Computed values

According to PBEsol, a (110) slab of CaV2O6 (space group C2/m) (3.4 Å slab) has an E_vac − E_VBM of 7.1 eV.